amorphous In-Ga-Zn oxide (In:Ga:Zn = 10:1:1), In atom (neighbours O at 2.16, 2.19, 2.19 and 2.20 Å; H at 1.82 Å; nearest metal Ga at 3.37 Å; 1.82 Å from the defect) at interstitial H (charge -1; as H on metal; nearest metals In at 1.8 Å, Zn at 2.2 Å, In at 2.8 Å, In at 3.2 Å and In at 3.2 Å) by r²SCAN ΔSCF (remark: not checked against measurements; a learned potential made the glass; usually not the lowest form at this charge; includes a lasting rearrangement of the glass; without the cell's charged background, about 0.2 eV higher per unit of positive charge) → XPS chemical shift ΔE_b of the In 3d level relative to its mean in the defect-free film 0.08 eV
amorphous ternary oxide containing indium and gallium in a mole ratio of 3 to 1, In atom (neighbours O at 2.02, 2.14, 2.19, 2.22 and 2.26 Å; nearest metal In at 3.18 Å), undefected host, quenched structure no. 6 by r²SCAN ΔSCF (remark: not checked against measurements; a learned potential made the glass) → XPS chemical shift ΔE_b of the In 3d level relative to its mean in the defect-free film 0.33 eV
amorphous ternary oxide containing indium and gallium in a mole ratio of 2 to 1, In atom (with a share of the trapped electrons; neighbours O at 2.05, 2.09, 2.15 and 2.23 Å; nearest metal In at 2.91 Å; 2.16 Å from the defect) at an O vacancy with one H 2.6 Å away (charge -1; as H on metal; the missing O was bonded to 3 In and 1 Ga; the metals nearest to the vacant site are In at 1.7 Å, Ga at 2.2 Å, In at 2.2 Å, Ga at 2.5 Å and Ga at 3.5 Å) by HSE06 ΔSCF on r²SCAN geometries (remark: not checked against measurements; a learned potential made the glass; metals trap two of the electrons, and in HSE06 such forms are almost never as stable as charge +1; without the cell's charged background, about 0.2 eV higher per unit of positive charge) → XPS chemical shift ΔE_b of the In 3d level relative to its mean in the defect-free film -0.43 eV
amorphous Al₂O₃ on an amorphous InGaZn₄O₇ substrate, In atom (bonded to 4 O at 2.02 to 2.14 Å and 1 F at 2.10 Å; bonded to the added F; 2.7 Å into the amorphous InGaZn4O7 from the interface) at an O vacancy with added F (charge +1; 1.0 Å into the amorphous InGaZn4O7 from the interface) in a stack by PBEsol ΔSCF on HSE06 geometries (remark: atoms' shifts narrowly missed their lab check; one small model of the interface; includes a wider rearrangement of the stack) → E_B(In 3d, with defect) − E_B(In 3d, same atom without defect) 0.35 eV, initial-state contribution to the In 3d core-level shift relative to the same atom without the defect 0.35 eV, final-state (screening) contribution to the In 3d binding energy shift relative to the same atom in the defect-free structure 0.00 eV
In₂O₃ with an amorphous structure, In atom (with a share of the trapped electrons; neighbours O at 2.13, 2.13, 2.21 and 2.27 Å; nearest metal In at 2.92 Å; 5.44 Å from the defect) at interstitial H (charge -1; as a hydroxyl; nearest metals In at 2.6 Å, In at 2.7 Å, In at 2.7 Å, In at 2.7 Å and In at 2.9 Å) by LAK ΔSCF on r²SCAN geometries (remark: not checked against measurements; a learned potential made the glass; it may ionize in a larger cell; metals trap two of the electrons, and in HSE06 such forms are almost never as stable as charge +1; without the cell's charged background, about 0.2 eV higher per unit of positive charge) → XPS chemical shift ΔE_b of the In 3d level relative to its mean in the defect-free film -0.62 eV
amorphous indium gallium zinc oxide with an atomic ratio of In:Ga:Zn = 3:1:1, metal with a share of the trapped electrons at interstitial H (charge -1; with two electrons trapped on metals) by r²SCAN ΔSCF (remark: not checked against measurements; a learned potential made the glass; without the cell's charged background, about 0.2 eV higher per unit of positive charge; most sites may ionize in a larger cell; some sites aren't minima in HSE06; most sites include a lasting rearrangement of the glass; most sites are probably less stable than at charge +1) → average In 3d binding energy shift for 38 sites occupied by In, with respect to the In average in the defect-free film -0.35 eV, In 3d CLS (min. of 38 In sites, site BE minus average In BE in the defect-free film) -0.99 eV, XPS binding-energy shift of In 3d from the indium average in the defect-free film (highest value among 38 sites where the probed atom is In) 0.15 eV, mean In 3d core-level binding-energy shift over the 13 sites bonded to 3 O (relative to the In mean in the defect-free film) -0.31 eV, mean In 3d core-level binding-energy shift over the 16 sites bonded to 4 O (relative to the In mean in the defect-free film) -0.42 eV, mean In 3d core-level binding-energy shift over the 9 sites bonded to 5 O (relative to the In mean in the defect-free film) -0.28 eV
amorphous ternary oxide containing indium and gallium in a mole ratio of 1 to 2, In atom (neighbours O at 2.01, 2.05, 2.10, 2.20, 2.23 and 2.59 Å; nearest metal In at 3.07 Å), undefected host, quenched structure no. 3 by HSE06 ΔSCF on r²SCAN geometries (remark: not checked against measurements; a learned potential made the glass) → XPS chemical shift ΔE_b of the In 3d level relative to its mean in the defect-free film 0.06 eV
amorphous indium gallium zinc oxide with an atomic ratio of In:Ga:Zn = 1:1:4, In atom (with a share of the trapped electrons; neighbours O at 2.17, 2.28, 2.29 and 2.44 Å; H at 2.02 Å; nearest metal In at 2.80 Å; 2.02 Å from the defect) at an O vacancy with one H 3.6 Å away (charge -1; as H on metal; the missing O was bonded to 2 In and 2 Zn; the metals nearest to the vacant site are In at 1.8 Å, In at 2.1 Å, Zn at 2.3 Å, Zn at 2.4 Å and In at 3.5 Å) by HSE06 ΔSCF on r²SCAN geometries (remark: not checked against measurements; a learned potential made the glass; it may ionize in a larger cell; metals trap two of the electrons, and in HSE06 such forms are almost never as stable as charge +1; without the cell's charged background, about 0.2 eV higher per unit of positive charge) → XPS chemical shift ΔE_b of the In 3d level relative to its mean in the defect-free film -0.71 eV